Computed values

AlGa3Cu4Se8 (001) surface [No. 1], top layer Cu, then Se, Cu, Se and Al, from the bulk band edges; HSE06 hybrid DFT; ionization potential (IP) 5.65 eV
Ni15Ca5B4 (0001) surface [No. 194], top layer half a layer of Ni, then Ca, 3 Ni, 2 B, Ca, 3 Ni, CaNi2, 3 Ni, Ca, 2 B, 3 Ni, Ca, Ni, Ca, 3 Ni and 2 B; r2SCAN meta-GGA; displacement of surface nickel atoms away from the middle of the slab -0.31 angstrom
Al2NiHo (100) surface [No. 63], top layer Al2NiHo, then Al2NiHo; r2SCAN meta-GGA; mean tensile surface stress (τ11 + τ22)/2 2.1 N/m
Co2K3F7 (100) surface [No. 5], top layer F, then K; r2SCAN+U; specific surface energy 0.23 J/m2
SnMn2Sr2O8 (31-1) surface [No. 12], top layer 2 O, then Mn, from the bulk band edges; r2SCAN+U; electron affinity (EA) 3.75 eV
CaBa3Si2 [No. 72], hydrogen interstitial, under the most favorable growth conditions for the defect; r2SCAN with HSE06 band edges; ΔHf (EF = E_VBM + Eg/2) 0.59 eV
BiAc2Rb3S6 [No. 12], substitutional magnesium on the actinium site, under the most favorable growth conditions for the defect; r2SCAN+rVV10 with HSE06 band edges (remark: further charges may be stable); ΔHf (EF = E_VBM + Eg/2) 0.27 eV
Mg0.625Cu0.375O [No. 225], random substitutional alloy; r2SCAN meta-GGA (remark: The cell didn't keep the structure that is given, since it was strained by 5%, so its values are those of a distorted form); enthalpy of formation -2.07 eV per atom
SrS3 [No. 41], substitutional chlorine on the sulfur site, at (0.14, 0.17, 0.64) on the 8b Wyckoff position; r2SCAN+rVV10 with HSE06 band edges (remark: further charges may be stable); unpaired-electron count n_unp at a net charge of 0 1; unpaired-electron count n_unp at a net charge of -1 0.00
Ba2In2O5 [Ima2], interstitial H; HSE06 hybrid DFT (remark: further charges may be stable); trap level Et − Ev (−/+) 2.13 eV; trap depth Ec − Et (−/+) 0.05 eV
wurtzite InP, substitutional sulfur on the phosphorus site, under the most favorable growth conditions for the defect; r2SCAN+rVV10 with HSE06 band edges; E_f(q = +1, EF = E_VBM) -0.68 eV; E_f(q = 0, EF = E_VBM) 0.79 eV
MoMg3N4 [No. 31], substitutional dysprosium on the magnesium site, Wyckoff 2a, (x, y, z) = (0, 0.16, 0), μi fixed by the compound's decomposition products; r2SCAN with HSE06 band edges (remark: further charges may be stable); E_f(q = +1, EF = E_VBM) -1.57 eV; E_f(q = 0, EF = E_VBM) 1.57 eV
(In0.104La0.896)2O3 [No. 206], random substitutional alloy; HSE06 hybrid DFT; theoretical electronic band gap 4.52 eV
pyrope garnet Al2Mg3Si3O12, substitutional scandium on the magnesium site; HSE06 hybrid DFT; trap level Et − Ev (0/+) 5.81 eV; trap depth Ec − Et (0/+) 1.24 eV
IrCu2O5 (132) surface [No. 15], top layer Cu0.5O (out of IrCu2O5), then Cu1.5IrO4 (out of IrCu2O5) and IrCu2O5; r2SCAN meta-GGA; electron work function 5.94 eV
La3Au3Sb4 [I-43d], (110) surface, ending in half a plane of Sb over LaAu, from the bulk band edges; HSE06 hybrid DFT; ionization potential (IP) 4.93 eV